With HSE, we obtain for a Cr-for-La substitution in hexagonal La2O3 (net spin 1 μB at charge +2 and 2 μB at charge +1) (remark: such values missed their lab check) an emission width at 0 K (electron capture at charge +2) of 0.53 eV.